## elementary step CCHCC* + * → CHC* + C2* on Ir(100)
rev-vdW-DF2 results
breaking C–C bond length in the transition state: 2.11 Å
magnitude of the imaginary frequency at the transition state in the rigid-slab approximation: 451 cm-1
total net Bader charge of the adsorbed species in the TS geometry: -0.91 e
ZPE correction to Ea,fwd: -0.09 eV

## reaction CH3C* → CH3* + C* on Al-terminated D023-ZrAl3(110)
rev-vdW-DF2 results
breaking C–C bond length in the transition state: 2.22 Å
magnitude of the imaginary frequency at the transition state in the rigid-slab approximation: 432 cm-1
total net Bader charge of the adsorbed species in the TS geometry: -2.35 e
ZPE correction to Ea,fwd: -0.09 eV

## C2(ads) → 2 C(ads) on Ti5Si3(0001) (Si/Ti termination)
rev-vdW-DF2 results
remark: the program warned about an electronic state
breaking C–C bond length in the transition state: 2.10 Å
magnitude of the imaginary frequency at the transition state in the rigid-slab approximation: 155 cm-1
total net Bader charge of the adsorbed species in the TS geometry: -3.02 e
ZPE correction to Ea,fwd: -0.04 eV

## the reaction CHCCHCHCHC* → CHCCH* + CHCHC* on N/Ti-terminated TiN(100)
rev-vdW-DF2 results
breaking C–C bond length in the transition state: 2.29 Å
magnitude of the imaginary frequency at the transition state in the rigid-slab approximation: 221 cm-1
total net Bader charge of the adsorbed species in the TS geometry: -1.30 e
ZPE correction to Ea,fwd: -0.12 eV